r²SCAN+rVV10 run on fluorinated m-HfO₂(001) with 7.6 bridging F/nm², O atom (bonded to H and C; donating an H bond to O) of intact adsorbed acetylacetone (enol), adsorbed at an areal density of 0.95/nm² (remark: one of several forms of this termination; the surface is metastable, as it has a lower form) finished: bond length O-H = 1.00 Å, bond length O-C = 1.31 Å, hydrogen-bond length from H to its acceptor (donated to O) = 1.64 Å, height above the adsorbate-free surface's top heavy atom = 1.7 Å
r²SCAN+rVV10 run on α-cristobalite SiO₂(101) slab with single (Q3) silanols at a coverage of 4.9 nm⁻², surface O atom (bonded to H and Si, and to Ga of the adsorbate; donating an H bond to O; 0.1 Å below the adsorbate-free surface's top heavy atom) beside the adsorbed product of the step O-GaEt2* + O3 → O-GaEt(OOOEt)* (earlier: GaEt3 binds at O-H and loses Et as C2H6), adsorbed at an areal density of 0.61/nm² (remark: the product may have lower forms) finished: bond length O-H = 0.97 Å, bond length O-Si = 1.67 Å, bond length O-Ga (to the adsorbate) = 2.14 Å, hydrogen-bond length from H to its acceptor (donated to O) = 2.27 Å
r²SCAN+rVV10 run on bare 4H-SiC(11-20), O atom (in OH; bonded to H, and to Si of the surface) of reacted H2O (split into OH (on Si) and H (on C)), coverage 0.93 per nm² (remark: other products may be lower) finished: bond length O-H = 0.97 Å, bond length O-Si (to the surface) = 1.65 Å, height above the adsorbate-free surface's top heavy atom = 1.3 Å